Q: What does DFT (r2SCAN) give for W at the Σ13 symmetric tilt grain boundary of hcp Ru with boundary plane (31-40) and tilt axis [0001] (Γ = 1/0.83 atoms/nm²) (remark: not checked against measurements; the host has moments that may be an artifact)?
A: The surface segregation energy from a substitutional site in bulk Ru, solute left at its as-cleaved site (negative if bound) is 0.20 eV.